Computed values

We ran vdW-DF-cx on AlInLa (space group P6₃/mmc, No. 194) and found that its volume is 25.7 Å³/atom. When Cu₂SrSiTe₄ (space group I222, No. 23) is calculated with PET-OMat-S (machine-learned potential), the volume is 29.7 Å³/atom. When Al₂LiTi₃ (space group Cmmm, No. 65) is calculated with hybrid DFT (HSE06), the volume is 16.0 Å³/atom. When HfAuZn2 (space group F-43m) is calculated with DFT (r2SCAN), the volume is 16.6 Å³/atom. We ran DFT (PBEsol) on RuMn₄Ta (space group F-43m, No. 216) and found that its volume is 12.0 Å³/atom. We ran r2SCAN0 on Cu₂MgGeTe₃Se (space group Cm, No. 8) and found that its volume is 26.7 Å³/atom. We ran DFT (r2SCAN) on InB₄P₃As₂ (space group R3m, No. 160) (at 6 GPa) and found that its volume is 14.1 Å³/atom. When AuRaSeF (space group P4/nmm, No. 129) is calculated with PET-MAD-S 1.6 (machine-learned potential), the volume is 24.3 Å³/atom. When Cd₃Mg₃Se₂Te₄ (space group P3m1, No. 156) is calculated with DFT (r2SCAN), the volume is 32.0 Å³/atom. When IrCaGe₃ (space group I4mm, No. 107) is calculated with DFT (r2SCAN), the volume is 19.5 Å³/atom. When ordered Sr₀.₅Ca₀.₅O (space group P4/mmm, No. 123) (at 8 GPa) is calculated with DFT (r2SCAN), the volume is 14.7 Å³/atom. When BiSbAs₂ (space group R3m, No. 160) is calculated with optPBE-vdW, the volume is 30.0 Å³/atom. We ran hybrid DFT (HSE06) on Pb₃SnS₈ (space group R-3, No. 148) and found that its volume is 27.4 Å³/atom. We ran DFT (r2SCAN) on Cu4SSeTe2 (space group P3m1) and found that its volume is 21.5 Å³/atom. We ran DFT (r2SCAN) on Ga3N2As (space group P63mc) and found that its volume is 14.7 Å³/atom. When Co₂Ru₂YLaB₄ (space group C222, No. 21) (+0.75% uniaxial strain along [100]) is calculated with r2SCAN+SOC, the volume is 14.0 Å³/atom. We ran DFT (r2SCAN) on InAu₂ (space group Cmc2₁, No. 36) and found that its volume is 20.1 Å³/atom. We ran TM on Mg₃GeTe₄ (space group I-42m, No. 121) and found that its volume is 34.1 Å³/atom. We ran DFT (r2SCAN) on Ni₃Nb₂ (space group Immm, No. 71) and found that its volume is 13.3 Å³/atom. We ran DFT-LDA on PbSnCs₄Sb₄ (space group I222, No. 23) and found that its volume is 44.6 Å³/atom. When AlGaZnSc (space group Pmmm, No. 47) is calculated with AM05, the volume is 16.3 Å³/atom. We ran Stillinger-Weber (force field) on Cd3Zn3SeTe5 (space group P3m1) (+3% uniaxial strain along [0001]) and found that its volume is 30.4 Å³/atom. We ran DFT (PBEsol) on Cd₂Ge₂AsP₂Sb (space group C2, No. 5) and found that its volume is 24.8 Å³/atom. When SnAg₂S₂Te (space group Imm2, No. 44) is calculated with DFT (r2SCAN), the volume is 27.3 Å³/atom.